DFT results

α-quartz SiO2 (P3221, trigonal), pair made of fluorine on the oxygen site and fluorine at an interstitial site, charge -1, spin 1/2, about C1 symmetry, nucleus: O with 2 Si at 1.60 to 1.65 Å, 1.65 Å from the atom with the most spin by r2SCAN on HSE06 geometries (remark: this charge is never the stable one) => oxygen-17 quadrupole coupling constant (QCC) -4.29 MHz, atomic spin population (Voronoi partitioning) 0.097 electrons